According to HSE06 on r2SCAN geometries, an O atom (neighbours Ga at 1.84 Å (which has 3 O), Zn at 1.95 Å (4 O), Zn at 2.09 Å (4 O), In at 2.56 Å (6 O); 3.19 Å from the defect) at an O vacancy (charge +1; the missing O was bonded to 1 Ga and 2 Zn; nearest metals Ga at 1.7 Å, Zn at 2.1 Å, Zn at 2.4 Å, Ga at 3.2 Å and Ga at 3.4 Å) in non-crystalline InGaZnO4 (remark: a learned potential made the glass; it may ionize in a larger cell; this form is never the stable one in HSE06) has a N_s↑ − N_s↓ in the atom's PAW sphere of 0.006 electrons and an on-site p spin magnetisation within the PAW radius of 0.051 electrons.

According to HSE06 on r2SCAN geometries, an O atom (neighbours Ga at 1.84 Å (which has 3 O), Ga at 1.84 Å (4 O), Ga at 2.06 Å (5 O); 2.89 Å from the defect) at an O vacancy (charge +1; the missing O was bonded to 1 In and 2 Ga; nearest metals Ga at 1.5 Å, Ga at 1.8 Å, In at 2.2 Å, Ga at 3.4 Å and In at 3.4 Å) in amorphous mixed oxide of indium, gallium and zinc in the atomic proportions 1:4:1 (remark: a learned potential made the glass; this form is never the stable one in HSE06) has a N_s↑ − N_s↓ in the atom's PAW sphere of 0.006 electrons and an on-site p spin magnetisation within the PAW radius of 0.045 electrons.

According to HSE06 on r2SCAN geometries, an In atom (neighbours O at 2.11, 2.17, 2.18, 2.19, 2.21 and 2.23 Å; nearest metal Zn at 2.88 Å; 3.48 Å from the defect) at an O vacancy holding one H (charge 0; as H on metal; the missing O was bonded to 2 In and 2 Zn; nearest metals Zn at 1.9 Å, In at 2.0 Å, Zn at 2.0 Å, In at 2.5 Å and In at 3.5 Å) in amorphous mixed oxide of indium, gallium and zinc in the atomic proportions 2:1:3 (remark: a learned potential made the glass; it may ionize in a larger cell; this form is never the stable one in HSE06) has a N_s↑ − N_s↓ in the atom's PAW sphere of 0.002 electrons, an on-site p spin magnetisation within the PAW radius of 0.000 electrons and a d-projected spin population within the atomic PAW sphere of 0.000 electrons.

At the HSE06 on r2SCAN geometries level, an In atom (neighbours O at 2.12, 2.15, 2.17, 2.20 and 2.25 Å; nearest metal Ga at 3.00 Å; 2.13 Å from the defect) at an O vacancy (charge +1; the missing O was bonded to 1 In, 1 Ga and 1 Zn; nearest metals Ga at 1.7 Å, In at 2.1 Å, Zn at 2.4 Å, In at 3.5 Å and In at 3.5 Å) in amorphous mixed oxide of indium, gallium and zinc in the atomic proportions 1:1:4 (remark: a learned potential made the glass; it may ionize in a larger cell; this form is never the stable one in HSE06) shows a N_s↑ − N_s↓ in the atom's PAW sphere of 0.023 electrons, an on-site p spin magnetisation within the PAW radius of 0.017 electrons and a d-projected spin population within the atomic PAW sphere of 0.005 electrons.

At the DFT (r2SCAN) level, an In atom (neighbours O at 2.13, 2.13, 2.15, 2.17 and 2.18 Å; nearest metal Zn at 2.97 Å; 5.35 Å from the defect) at an O vacancy (charge +1; the missing O was bonded to 4 Zn; nearest metals Zn at 1.9 Å, Zn at 1.9 Å, Zn at 2.0 Å, Zn at 2.1 Å and Zn at 3.5 Å) in amorphous In-Zn-O with In:Zn = 1:5 (remark: a learned potential made the glass; it may ionize in a larger cell; this form is never the stable one in HSE06) shows a N_s↑ − N_s↓ in the atom's PAW sphere of 0.002 electrons, an on-site p spin magnetisation within the PAW radius of 0.000 electrons and a d-projected spin population within the atomic PAW sphere of 0.000 electrons.

According to HSE06 on r2SCAN geometries, an O atom (neighbours In at 2.08 Å (which has 5 O), In at 2.17 Å (4 O), In at 2.19 Å (5 O); 2.56 Å from the defect) at an O vacancy (charge +1; the missing O was bonded to 2 In and 2 Zn; nearest metals In at 1.7 Å, Zn at 2.2 Å, Zn at 2.5 Å, In at 2.6 Å and Zn at 2.9 Å) in amorphous In-Zn-O with In:Zn = 1:2 (remark: a learned potential made the glass; it may ionize in a larger cell; this form is never the stable one in HSE06) has a N_s↑ − N_s↓ in the atom's PAW sphere of 0.007 electrons and an on-site p spin magnetisation within the PAW radius of 0.063 electrons.

According to HSE06 on r2SCAN geometries, a Ga atom (neighbours O at 1.83, 1.86, 1.86 and 1.89 Å; nearest metal Zn at 2.91 Å; 5.05 Å from the defect) at an O vacancy (charge +1; the missing O was bonded to 4 Zn; nearest metals Zn at 1.8 Å, Zn at 2.3 Å, Zn at 2.5 Å, Zn at 2.7 Å and Zn at 3.1 Å) in amorphous Ga-Zn-O with Ga:Zn = 1:5 (remark: a learned potential made the glass; it may ionize in a larger cell; this form is never the stable one in HSE06) has a N_s↑ − N_s↓ in the atom's PAW sphere of 0.004 electrons, an on-site p spin magnetisation within the PAW radius of 0.004 electrons and a d-projected spin population within the atomic PAW sphere of 0.001 electrons.

At the HSE06 on r2SCAN geometries level, a Ga atom (neighbours O at 1.83, 1.84 and 1.89 Å; nearest metal Ga at 2.82 Å; 3.1 Å from the defect) with the most spin in its sphere at an O vacancy holding one H (charge 0; as H on metal; the missing O was bonded to 3 Ga; nearest metals Ga at 1.8 Å, Ga at 2.0 Å, Ga at 2.7 Å, Ga at 3.1 Å and Ga at 3.4 Å) in amorphous In-Ga-O with In:Ga = 1:5 (remark: a learned potential made the glass; this form is never the stable one in HSE06) shows a N_s↑ − N_s↓ in the atom's PAW sphere of 0.146 electrons, an on-site p spin magnetisation within the PAW radius of 0.115 electrons and a d-projected spin population within the atomic PAW sphere of 0.009 electrons.